crystal, symmetry, theory, result
W2YLaC3, Cm, DFT (r2SCAN), formation energy -0.3 eV per atom
Ag2Ca, P6/mmm, DFT (r2SCAN), calculated band gap 0.0 eV
Ni3Sb2S2, R-3m, r2SCAN+rVV10, density 6.94 g/cm³; energy above competing phases 92 meV/atom; cohesive energy 4.07 eV/atom; states at Fermi level 0.41 per eV per atom
BeNi2Ti, Fm-3m, DFT (r2SCAN), formation energy -0.4 eV per atom